Formula  Space group  Method  k (film, λ = 248 nm)  Optical constant n of the film at a wavelength of 248 nm
orthorhombic SrLaYSe4  I2_12_12_1, no. 24  r2SCAN with the gap of HSE06, with independent particles  1.85  2.82
orthorhombic Rb2NaIn3Te6  Fmmm, no. 69  r2SCAN+rVV10 with the gap of HSE06, with independent particles  1.56  2.83
orthorhombic CuPt3O6  Cmmm, no. 65  r2SCAN+U, with independent particles  1.58  2.04
triclinic Y6Cu11O24  P-1, no. 2  r2SCAN+U with the gap of HSE06, with independent particles  1.31  1.77